Computed values

| Crystal | Symmetry | Method | Result |
|---|---|---|---|
| Ca2Ag6P5 | I4/mmm | r2SCAN meta-GGA | reflectivity (450 nm) 39 %; reflectivity (550 nm) 36 %; reflectivity (633 nm) 34 %; reflectivity (650 nm) 34 % |
| hexagonal Ca6CrN5 | No. 193 | r2SCAN meta-GGA | occupation n_3d per Cr atom 4.7; barycentre of the filled part of the Cr 3d band referenced to the valence band edge Ev -2.92 eV; occupation n_2p per N atom 4.7; barycentre of the filled part of the N 2p band referenced to the valence band edge Ev -2.74 eV |